Q: What does HSE06 give for a neutral Sr interstitial in Sr2CaMoN4 (Pmn21) (32-atom cell, from the pure elements)?
A: The ΔEf is 2.4 eV.

Task: estimate the PBEsol result for neutral antisite Si on the Mg sublattice in AgMg2BaSi (I4mm, tetragonal) (vs. pure elements, 25 atoms/cell).
Answer: ΔEf 0.1 eV

Q: What does HSE06 give for a neutral Si vacancy defect in Ru2ZrSi2 (I4/mmm, tetragonal) (vs. pure elements, 25 atoms/cell) (remark: doubtful: it includes the strain energy of another functional's geometry)?
A: The ΔEf is 4.4 eV.

Task: estimate the r²SCAN+rVV10 result for neutral antisite Se on the W sublattice in WTaS2Se2 (P3m1, trigonal) (vs. pure elements, 24 atoms/cell) (remark: doubtful: it includes the strain energy of another functional's geometry).
Answer: ΔEf 5.1 eV

Task: estimate the PET-MAD-S 1.6 (machine-learned potential) result for a neutral Hf vacancy defect in Al2Cu2Pd2ZrHf (P-4m2, tetragonal) (vs. pure elements, 32 atoms/cell).
Answer: ΔEf 1.4 eV

Task: estimate the MACE-MPA-0 (machine-learned potential) result for neutral B in an interstitial position in Ir3Mn (I4/mmm, tetragonal) (32-atom host supercell, Ir-rich regime).
Answer: ΔEf 0.7 eV

Q: What does HSE06 give for neutral antisite Au on the Y sublattice in GaAu2Y3Mg3 (P-62m, hexagonal) (vs. pure elements, 27 atoms/cell) (remark: doubtful: it includes the strain energy of another functional's geometry)?
A: The ΔEf is 1.3 eV.

Q: What does MACE-MPA-0 (machine-learned potential) give for neutral antisite In on the Ga sublattice (site 1 of 2) in AlGa4InN6 (R3, rhombohedral) (vs. pure elements, 24 atoms/cell)?
A: The ΔEf is 1.3 eV.

Q: What does PBEsol give for a neutral O vacancy defect (site 1 of 5) in NiBa2Te4O10Cl2 (P-1, triclinic) (vs. pure elements, 38 atoms/cell)?
A: The ΔEf is 2.8 eV.

Task: estimate the PBEsol result for a neutral Ga vacancy defect in GaBa2Si3 (Fmmm, orthorhombic) (vs. pure elements, 24 atoms/cell).
Answer: ΔEf 0.9 eV

Q: What does HSE06 give for neutral F in an interstitial position in AlGa5As3Sb3 (Cm, monoclinic) (vs. pure elements, 36 atoms/cell) (remark: doubtful: it includes the strain energy of another functional's geometry)?
A: The ΔEf is -2.3 eV.

Task: estimate the vdW-DF2 result for the neutral Cs self-interstitial in Cs2SeCl6 (Fm-3m, cubic) (vs. pure elements, 36 atoms/cell) (remark: doubtful: it includes the strain energy of another functional's geometry).
Answer: ΔEf -0.2 eV